LDA+U run on CuBiBr2I2 (P2/m), pressurized to 1.5 GPa (remark: doubtful) finished: orientationally averaged effective hole mass (harmonic average) = 0.641 m₀